Formula & Symmetry & Case & Functional & Remark & Surface energy σ [J/m²] & experiment \\
\hline
InAlAsSb & P3m1 & (11-20) surface, 6.5 Å film & DFT-PBE & - & 0.45 & - \\
Cu2InAlSe4 & P-3m1 & (11-20) surface, 3.9 Å film & DFT-PBE & - & 0.02 & - \\
As2CaCd2 & P-3m1 & (11-20) surface, t_film = 8.9 Å & MS2 & doubtful: it includes the strain energy of another functional's geometry & 0.72 & - \\
BaCP2 & R-3m & (10-10) surface, t_film = 7.5 Å & DFT-PBEsol & - & 0.13 & - \\
ordered Sc0.75In0.25N & R-3m & (11-20) surface, t_film = 8.0 Å & DFT-PBE & doubtful: it includes the strain energy of another functional's geometry & 2.44 & - \\
ordered Hf0.5Ti0.5B & Pmn21 & (100) surface, t_film = 4.7 Å & PET-OMat-S (machine-learned potential) & - & 2.78 & - \\
La2N4O3Si3 & P-421m & (100) surface, t_film = 7.8 Å & WC & doubtful: it includes the strain energy of another functional's geometry & 2.21 & - \\
CCsNS & Pnma & (100) surface, t_film = 11.9 Å & rev-vdW-DF2 & doubtful: it includes the strain energy of another functional's geometry & 0.24 & - \\
stishovite (SiO2) & P42/mnm & (110) surface, 5.9 Å film & rigid-ion Morse (force field) & - & 1.64 & SiO2 (amorphous): mean surface energy 0.259 J/m² (296 K, surface enthalpy, dried precipitated silica gel, heat of solution calorimetry) \\
IrO4Ti & I-4m2 & (100) surface, t_film = 3.9 Å & SevenNet-l3i5 (machine-learned potential) & - & 0.52 & - \\
AlAs & - & (110) surface, t_film = 16.2 Å & DFT-PBE & - & 0.71 & - \\
cubic CTa & - & (110) surface, t_film = 6.3 Å & DFT-PBEsol & doubtful: it includes the strain energy of another functional's geometry & 3.61 & CTa (phase not stated): mean surface energy 1.29 J/m² (1373 K) \\